First-principles data

1. TiPtS3O (Cm): HSE06 (remark: doubtful: it includes the strain energy of another functional's geometry) formation energy referenced to the I41md phases of TiPtO$_{4}$ and TiPtS$_{4}$ 61.33 meV atom⁻¹